Simulation summary

When InCu2Th2 (P4/mbm, No. 127) is calculated with r²SCAN, the shear modulus of elasticity is 28 GPa and the Young's modulus (Y) is 76 GPa.

When WHg7Tl16Te16 (Cm, No. 8) is calculated with r2SCAN+rVV10, the shear modulus of elasticity is 6 GPa and the Young's modulus (Y) is 17 GPa.

We ran r²SCAN on Nb5SiB2 T2 phase and found that its shear modulus of elasticity is 157 GPa and its Young's modulus (Y) is 384 GPa.

When UB12 (Fm-3m, No. 225) is calculated with r²SCAN, the shear modulus of elasticity is 234 GPa and the Young's modulus (Y) is 527 GPa.

When ZrGa3 (I4/mmm) is calculated with r²SCAN, the shear modulus of elasticity is 83 GPa and the Young's modulus (Y) is 198 GPa.

We ran r2SCAN+rVV10 on HfCs4Se4 (I-42m, No. 121) and found that its shear modulus of elasticity is 5 GPa and its Young's modulus (Y) is 14 GPa.

When orthorhombic Mo3Y2O12 (Pbcn, No. 60) is calculated with r²SCAN, the shear modulus of elasticity is 16 GPa and the Young's modulus (Y) is 41 GPa.

We ran r²SCAN on Al3Ag2 (Immm, No. 71) and found that its shear modulus of elasticity is 29 GPa and its Young's modulus (Y) is 79 GPa.

We ran PBEsol on Al2Ca3As4 (C2/c, No. 15) and found that its shear modulus of elasticity is 32 GPa and its Young's modulus (Y) is 80 GPa.

When In15AgAs16 (I-43m, No. 217) is calculated with r2SCAN+rVV10, the shear modulus of elasticity is 21 GPa and the Young's modulus (Y) is 57 GPa.

When LiMg4ScP4O16 (P-1, No. 2) is calculated with r²SCAN, the shear modulus of elasticity is 35 GPa and the Young's modulus (Y) is 89 GPa.

When Pt3Te2 (R32, No. 155) is calculated with r2SCAN+rVV10, the shear modulus of elasticity is 39 GPa and the Young's modulus (Y) is 106 GPa.

When Bi2O2(SO3) (Pc) is calculated with r2SCAN+rVV10, the shear modulus of elasticity is 19 GPa and the Young's modulus (Y) is 48 GPa.

We ran PBEsol on Sn3NiZr5 (P63/mcm, No. 193) and found that its shear modulus of elasticity is 67 GPa and its Young's modulus (Y) is 169 GPa.

When Magnéli phase V9O17 is calculated with r2SCAN+U, the shear modulus of elasticity is 105 GPa and the Young's modulus (Y) is 271 GPa.

We ran r2SCAN+rVV10 on Ag2HgSI2 (Cmc21) and found that its shear modulus of elasticity is 6 GPa and its Young's modulus (Y) is 16 GPa.